Simulation summary

## Bi2CuScS5 (space group Cmc2_1)
r2SCAN results
frequency of the highest polar LO mode: 335 cm-1

## Zr2N2S (space group P-3m1)
r2SCAN results
single-axis rms displacement u_rms (Zr, 298 K): 0.058 Å
single-axis rms displacement u_rms (N, 298 K): 0.067 Å
single-axis rms displacement u_rms (S, 298 K): 0.075 Å

## MgTiN2 (space group Pnma), at 600 K
r2SCAN results
median mean free path of heat-carrying phonons: 36 nm
thermal-conductivity-weighted median phonon group velocity: 4.8 km/s
thermal-conductivity-weighted median phonon lifetime: 7.2 ps

## BaCaMn2O5 (space group P4/mmm), at 300 K
r²SCAN+U results
κ_L along a: 11 W/(m K)
κ_lat (b axis): 11 W/(m K)
c-axis phonon thermal conductivity k_ph: 5.1 W/(m K)

## Rb2NbF6 (space group P-3m1)
r²SCAN and HSE06 results
ion-clamped dielectric constant: 2.18
ionic dielectric constant: 4.92
refractive index n: 1.48
optical birefringence: 0.016
below-bandgap Fresnel reflectance: 0.037
electronic polarizability: 10.2 Å³ per formula unit

## Cu2MgSiSe2S2 (space group Fmm2)
r2SCAN results
ion-clamped dielectric constant: 6.59
ionic dielectric constant: 2.20
refractive index n: 2.57
optical birefringence: 0.135
below-bandgap Fresnel reflectance: 0.193
electronic polarizability: 25.1 Å³ per formula unit

## Cu(AsF6)2 (space group P-1), at 300 K
r²SCAN+rVV10 results
lattice thermal conductivity (k_L): 1.5 W/(m K)
lattice thermal conductivity without isotope scattering: 1.5 W/(m K)
lattice contribution to the thermal conductivity with 100 nm grains: 1.4 W/(m K)
phononic thermal diffusivity: 0.56 mm²/s
isochoric volumetric heat capacity: 2.74 MJ/(m³ K)
mode-heat-capacity-weighted average anharmonic linewidth as a percentage of frequency: 3.2

## CaAl2Si2-type BaCd2As2 (space group P-3m1)
r²SCAN and r²SCAN+rVV10 results
ion-clamped dielectric constant: 11.7
ionic dielectric constant: 8.50
refractive index n: 3.42
optical birefringence: 0.245
below-bandgap Fresnel reflectance: 0.300
electronic polarizability: 25.4 Å³ per formula unit

## PtAg7 (space group Fm-3m)
PBEsol + spin-orbit coupling results
electron-phonon coupling strength: 0.09
relative contribution of the three lowest phonon branches to λ: 21 %
superconducting transition temperature: 0.00 K
T_c^aniso: 0.00 K
electronic specific heat coefficient γ including electron-phonon enhancement: 4.6 mJ/(K² mol of formula units)
spin-summed density of states at the Fermi energy: 0.22 per eV per atom

## TlAg2AsS4 (space group I222)
r2SCAN results
mean on-site interatomic force constant (IFC) for Tl: 25 N/m
mean on-site interatomic force constant (IFC) for Ag: 44 N/m
mean on-site interatomic force constant (IFC) for As: 286 N/m
mean on-site interatomic force constant (IFC) for S: 114 N/m

## CdInPSe (space group R3m)
r²SCAN+rVV10 results
sum of the 0 K compliance matrix elements S11 and S12: 8.83 1/TPa
compliance coefficient S13 (0 K): -3.20 1/TPa
compliance coefficient S33 (0 K): 11.5 1/TPa

## CaBr2·6H2O (space group P321)
r²SCAN+rVV10 results
average vibrational frequency of the calcium atoms: 196 cm-1
average vibrational frequency of the oxygen atoms: 379 cm-1
average vibrational frequency of the hydrogen atoms: 1638 cm-1
average vibrational frequency of the bromine atoms: 83 cm-1

## chalcopyrite In0.5Al0.5As (space group I-42d), Al 2p3/2 level
HSE06 results
E_B measured from E_VBM: 72.72 eV

## SrAgScF6 (space group P-31c)
r2SCAN results
remark: has imaginary modes
ion-clamped dielectric constant: 2.26
refractive index n: 1.50
optical birefringence: 0.049
below-bandgap Fresnel reflectance: 0.040
electronic polarizability: 10.4 Å³ per formula unit
frequency of the highest polar LO mode: 550 cm-1

## MnPSe3 (space group C2/m)
r²SCAN+rVV10 results
mean on-site interatomic force constant (IFC) for Mn: 63 N/m
mean on-site interatomic force constant (IFC) for P: 296 N/m
mean on-site interatomic force constant (IFC) for Se: 122 N/m

## scheelite-type BaMoO4
r2SCAN results
F_vib including zero-point energy at 50 K: 63 meV per atom
F_vib including zero-point energy at 100 K: 60 meV per atom
F_vib including zero-point energy at 200 K: 46 meV per atom
F_vib including zero-point energy at 298 K: 24 meV per atom
F_vib including zero-point energy at 600 K: -81 meV per atom
F_vib including zero-point energy at 1000 K: -274 meV per atom